Compound; Case; Method; Remark; Log10 of the rate constant of the reaction from the adsorbed state in s⁻¹ (250 °C)
a-SiO₂ (4.1 OH/nm²); "reaction O-[C4H12NSi]* + HfCp(NMe2)3 → O-Hf(C5H5)(NMe2)2* + [C4H12NSi]NMe2 (HfCp(NMe2)3 = (cyclopentadienyl)tris(dimethylamido)hafnium) at a full inhibitor layer of bis(dimethylamino)dimethylsilane (bound by SiMe2(NMe2)2 + H* → SiC4H12N* + C2H7N; 2.1 per nm²), less one molecule per cell,, 1.45 nm² cell, gas at 10 Pa"; transition-state theory on rev-vdW-DF2//r2SCAN+rVV10; "not checked against measurements; one patch of a glass that a learned potential made; the reference layer relaxed to a lower form; the slab has a lower form; with estimated vibrations"; -9.3